First-principles data

Crystal  Space group  Theory  WF [eV]
D022 Pt₃Ta(114) surface  I4/mmm  DFT-r2SCAN  4.86
Nb₂AlN₃(10-12) surface  P6₃/mmc  DFT-r2SCAN  4.81
Be₃W₂Si(11-20) surface  R-3m  DFT-r2SCAN  4.80
Co₃MnTa₂(02-21) surface  R-3m  DFT-r2SCAN  4.26